First-principles data

SCAN gives Cd2Mg2Cs4AsP3 (Fmm2, No. 42) (remark: doubtful: it includes the strain energy of another functional's geometry) a formation energy per atom of -0.63 eV/atom.
HSE06 predicts that B7As2Sb5 (R3m, No. 160) has a formation energy per atom of 0.23 eV/atom.